We ran WC on InSbNb2O8 [C2, no. 5] (remark: doubtful: it includes the strain energy of another functional's geometry) and found that its mixing enthalpy with respect to C2/c InNbO4 and C2/c SbNbO4 is 9.350 meV per atom.